Calculated properties

rhombohedral ZnAlAsTe (R3m, rhombohedral) / G0W0@r²SCAN / least direct gap by G0W0 from r2SCAN 2.22 eV / excess of the least direct gap over the band gap by G0W0 from r2SCAN 0.00 eV
tetragonal ThNCl (P4/nmm, tetragonal), start: r²SCAN / G0W0@r²SCAN / least direct gap by G0W0 from r2SCAN 4.55 eV / excess of the least direct gap over the band gap by G0W0 from r2SCAN 0.47 eV
orthorhombic K2PdS2 (Immm, orthorhombic), start: r²SCAN / G0W0@r²SCAN / least direct gap by G0W0 from r2SCAN 3.04 eV / excess of the least direct gap over the band gap by G0W0 from r2SCAN 0.52 eV
BaSrHf2O6 (Cmcm) / G0W0@r²SCAN / least direct gap by G0W0 from r2SCAN 6.05 eV / excess of the least direct gap over the band gap by G0W0 from r2SCAN 0.04 eV